Task: estimate the r2SCAN+rVV10 with HSE06 band edges result for a film of tetragonal LaOCl(001) on tetragonal ThOS(001).
Answer: band offset VBM(LaOCl) − VBM(ThOS) -1.40 eV and band offset CBM(LaOCl) − CBM(ThOS) 2.36 eV

Task: estimate the r2SCAN+rVV10 result for Im-3m Mo(111) on R-3m CdCl2(0001).
Answer: shortest distance across the interface 2.68 Å and interfacial dipole -0.00938 eV